Calculated properties

| Compound | Space group | Method | Reflectance (450 nm) [%] | Reflectance (550 nm) [%] | Reflectance (633 nm) [%] | Reflectance (650 nm) [%] |
|---|---|---|---|---|---|---|
| Y3Zn3Ga8 | #71 | r²SCAN | 62 | 60 | 60 | 60 |
| ZnInGa3 | #107 | r²SCAN | 84 | 82 | 83 | 82 |
| Sc5P4S | #87 | r²SCAN | 38 | 38 | 36 | 36 |
| La5RhAu2 | #55 | r²SCAN | 50 | 58 | 61 | 62 |
| ScCu9Sn2 | #166 | r²SCAN | 63 | 64 | 67 | 68 |
| Dy3InC | #221 | r²SCAN | 48 | 45 | 45 | 45 |
| Ba3Zn2Ge2 | C2/m | r²SCAN | 39 | 43 | 43 | 43 |
| Ti2WSn | P4/mmm | r²SCAN | 49 | 53 | 56 | 57 |
| YCuSi2 | #11 | r²SCAN | 53 | 57 | 57 | 57 |
| Y6As3PSe2 | #12 | r²SCAN | 32 | 26 | 24 | 23 |
| Cu2ScTe3 | #12 | r²SCAN+rVV10 | 33 | 33 | 32 | 31 |
| Sr8Au3In4N5 | #71 | r²SCAN | 43 | 40 | 44 | 45 |
| Pt2O3 | #65 | r²SCAN | 30 | 39 | 43 | 42 |
| Ni2HfSb | #194 | r²SCAN | 44 | 48 | 46 | 45 |
| La2ScNi3Ge4 | #115 | r²SCAN | 45 | 44 | 46 | 47 |
| Sr2Ni3CuSi2 | #156 | r²SCAN | 46 | 48 | 53 | 55 |